crystal & space group & case & functional & remark & result \\
\hline
SiO$_{2}$/Si(111) & - & Si atom (bonded to 4 Si at 2.31 to 2.35 Å; 4.0 Å from the defect's centre; 4.2 Å into the Si from the interface) at a Si vacancy (charge 0; 0.9 Å into the Si from the interface) in a stack & r2SCAN ΔSCF on HSE06 geometries & atoms' shifts narrowly missed their lab check; one small model of the interface; the frozen core made Si's shifts 12% too large in test molecules & Si 2p binding energy shift with respect to the same atom without the defect -0.16 eV \\
Ru(0001) (clean surface) & - & C atom (bonded to 3 C and Ru; one of 3 alike) of intact adsorbed (2,4-dimethylpentadienyl)(ethylcyclopentadienyl)ruthenium, adsorbate coverage of 0.99 per nm² & RPBE ΔSCF on r2SCAN+rVV10 geometries & not checked against measurements; partly dissociated, with a bond stretched by over 18% & core-level C 1s binding-energy shift (relative to C bonded to 3 C and Ru in gaseous Ru(EtCp)(dmpd), a mean over 3 such atoms, after adding the adsorbate-free surface's work function) -0.44 eV \\
amorphous In-Ga-Zn oxide (In:Ga:Zn = 2:1:2) & - & O atom (neighbours Zn at 1.95 Å (which has 4 O), Ga at 2.02 Å (4 O), In at 2.18 Å (5 O), Zn at 2.23 Å (4 O); 2.81 Å from the defect) at an O vacancy holding one H (charge +1; as H on metal; the missing O was bonded to 1 Ga and 3 Zn; nearest metals Zn at 2.0 Å, Zn at 2.2 Å, Ga at 2.3 Å, Zn at 2.7 Å and Zn at 3.3 Å) & r²SCAN & not checked against measurements; a learned potential made the glass; without the cell's charged background, about 0.2 eV higher per unit of positive charge; with the core hole its sign may differ & initial-state O 1s core-level shift (CLS) from the mean O binding energy in the defect-free film 0.89 eV; defect-induced initial-state shift in the O 1s binding energy of the same atom 0.57 eV \\
hydroxylated α-Al$_{2}$O$_{3}$ (0001) facet with bridge-bonded OH at a surface concentration of 15.3/nm² & - & surface O atom (bonded to H and 2 Al, and to Mg of the adsorbate; level with the adsorbate-free surface's top heavy atom; one of 3 alike) beside intact adsorbed Mg(EtCp)2, adsorbate coverage of 0.73 per nm² & HSE06 ΔSCF on r2SCAN+rVV10 geometries & its lab check passed, but had no case like this; partly dissociated, with a bond stretched by over 18% & O 1s BE (vs. E$_{vac}$ of the adsorbate-free surface, one-point calibration to experiment) 535.95 eV; O 1s chemical shift referenced to the substrate's own O 1s line 1.79 eV \\
amorphous In-Ga-Zn oxide (In:Ga:Zn = 5:1:3) & - & In atom (bonded to 5 O; 3.38 Å from the defect) at interstitial H (charge -1; as H on metal; nearest metals Zn at 1.7 Å, In at 1.9 Å, In at 2.7 Å, In at 3.3 Å and Ga at 3.3 Å) & HSE06 on r2SCAN geometries & such values missed their lab check, which had only other elements; a learned potential made the glass; usually not the lowest form at this charge & ¹¹⁵In quadrupolar coupling constant C_Q -273 MHz \\
gaseous BiI3 & - & name: bismuth triiodide & binary-encounter-Bethe (BEB) theory on G0W0 levels//ωB97X-D3(BJ) & not checked against measurements & total cross section for ionization by electron impact at 10 eV 0.456 Å²; total cross section for ionization by electron impact at 12 eV 3.19 Å²; total cross section for ionization by electron impact at 15 eV 7.92 Å²; total cross section for ionization by electron impact at 20 eV 13.5 Å²; total cross section for ionization by electron impact at 30 eV 19.5 Å²; total cross section for ionization by electron impact at 50 eV 22.2 Å² \\
wurtzite AlN & P63mc & Fe on Al's site, net spin 5 μB at charge 0 and 4 μB at charge -1 & r²SCAN & such energies were too low in their lab check & vertical emission energy for radiative capture of an electron by the defect in charge state 0 1.19 eV; vertical absorption energy for exciting an electron from the defect at charge -1 to the conduction band 2.44 eV; vertical transition energy for radiative hole capture, initial charge state -1 2.46 eV; vertical excitation energy from the VBM to the defect level, initial charge state 0 3.71 eV \\
gas-phase ligand exchange Cu(iPr-amd) + SiH2Cl2 → CuCl + SiH2ClN(C(CH3)(NCH(CH3)2))(CH(CH3)2) & - & iPr-amd: N,N'-diisopropylacetamidinate & transition-state theory with Eckart tunneling on ωB97M-V//ωB97X-D3(BJ) & not checked against measurements; a lower saddle may exist; overstated, as the saddle lies below the reactants; the pair may be trapped as a complex & log10 of the per-collision reaction probability at 100 °C in the high-pressure limit -1.1; log10 of the per-collision reaction probability at 200 °C in the high-pressure limit -2.2 \\